Calculated properties

crystal & space group & method & ΔH$_{f}$ [eV/atom] \\
\hline
defect chalcopyrite cadmium aluminum sulfide & I-4 & r2SCAN+rVV10 & -1.2 \\
YSc$_{2}$SbO$_{7}$ & Cmcm & DFT (r2SCAN) & -3.2 \\
V$_{2}$ZnAl$_{2}$C (vanadium zinc aluminum carbide) & P6$_{3}$/mmc & r2SCAN+rVV10 & -0.3 \\
Dy4Be3Al3As9 & P-3m1 & DFT (r2SCAN) & -0.9 \\
cubic perovskite strontium tin oxide & - & DFT (r2SCAN) & -2.4 \\
BiSiS$_{3}$ & R-3 & r2SCAN+rVV10 & -0.6 \\
Fe$_{2}$AlB$_{2}$ MAB phase & - & DFT (r2SCAN) & -0.3 \\
Cs$_{4}$Ge$_{9}$ (cesium germanide) & I4mm & hybrid DFT (HSE06) & -0.2 \\
Mg$_{3}$W$_{2}$O$_{10}$ (magnesium tungsten oxide) & Pbcn & DFT (r2SCAN) & -2.4 \\
NaCa$_{4}$Mg$_{2}$ScS$_{8}$ & C2/m & DFT (r2SCAN) & -2.1 \\
Ti$_{4}$Ir$_{2}$N$_{3}$ (titanium iridium nitride) & P-3m1 & DFT (r2SCAN) & -1.5 \\
Dy12TiSi11O41 & Cm & DFT (r2SCAN) & -3.5 \\
Zn$_{3}$Be$_{6}$SeS$_{8}$ & Imm2 & r2SCAN+rVV10 & -1.1 \\
La$_{5}$Si$_{2}$HI & I4/mcm & DFT (r2SCAN) & -0.8 \\
Zn$_{7}$BeTeSe$_{7}$ & P3m1 & DFT (r2SCAN) & -0.8 \\
Ag$_{16}$Cd$_{8}$SnGe$_{8}$S$_{31}$ & P1 & r2SCANh & -0.4 \\
Ru-Pt compound RuPt$_{2}$ & P-3m1 & DFT (PBEsol) & 0.0 \\
Mg3ZnTe4 & P-43m & r2SCAN+rVV10 & -0.9 \\
LiAs$_{3}$O$_{8}$ & C2/c & r2SCAN+rVV10 & -1.4 \\
Ti$_{3}$Ga$_{2}$B$_{4}$ (titanium gallium boride) & P-3m1 & DFT (r2SCAN) & -0.8 \\
AlV2O4 & R-3m & DFT (r2SCAN) & -2.8 \\
Hf$_{3}$TiGe$_{7}$TcF$_{32}$ & Cm & r2SCAN+rVV10 & -2.9 \\
Si$_{2}$S$_{3}$ & R-3 & optB86b-vdW & -0.6 \\
CsRb2Ag3Sb2 & R-3m & r2SCAN+rVV10 & -0.4 \\